Q: What does r²SCAN give for sodium scandium diphosphate [P21/c]?
A: The electron Fröhlich coupling constant is 13.0.

Q: What does r²SCAN give for chalcopyrite BeGeP2?
A: The electron Fröhlich coupling constant is 0.127, the stabilisation energy of the electron polaron is 6.2 meV and the e⁻ polaron eff. mass is 0.43 m₀.

Q: What does r²SCAN give for yttrium oxytungstate [P212121]?
A: The electron Fröhlich coupling constant is 6.35.

Task: estimate the r²SCAN result for BaNiN3 [C2/m].
Answer: electron Fröhlich coupling constant 2.91 and stabilisation energy of the electron polaron 97 meV

Task: estimate the r2SCAN+rVV10 and r2SCAN result for S4I2O15 [P1].
Answer: electron Fröhlich coupling constant 6.93

Q: What does r2SCAN+rVV10 and r2SCAN give for ordered Mg0.8Cd0.2Se [P3m1]?
A: The electron Fröhlich coupling constant is 0.795, the stabilisation energy of the electron polaron is 30 meV and the e⁻ polaron eff. mass is 0.31 m₀.

Q: What does r²SCAN give for BiGa2S4 [P4/nnc]?
A: The electron Fröhlich coupling constant is 3.64 and the stabilisation energy of the electron polaron is 108 meV.

Q: What does r²SCAN give for Zr2RuPtSb2 [I-42d]?
A: The electron Fröhlich coupling constant is 0.487, the stabilisation energy of the electron polaron is 14 meV and the e⁻ polaron eff. mass is 1.3 m₀.

Task: estimate the r2SCAN+rVV10 and r2SCAN result for Bi2GeS4 [Pnma].
Answer: electron Fröhlich coupling constant 0.781, stabilisation energy of the electron polaron 22 meV and e⁻ polaron eff. mass 0.37 m₀

Q: What does r²SCAN give for cesium niobate [P21/c]?
A: The electron Fröhlich coupling constant is 9.88.

Q: What does r²SCAN give for NdMoBO6 [P21/c]?
A: The electron Fröhlich coupling constant is 8.08.

Q: What does r²SCAN give for aluminum phosphite [P63/m]?
A: The electron Fröhlich coupling constant is 3.82, the stabilisation energy of the electron polaron is 360 meV and the e⁻ polaron eff. mass is 7.7 m₀.

Q: What does r²SCAN give for Y2Ti4O11 [C2/c]?
A: The electron Fröhlich coupling constant is 6.63.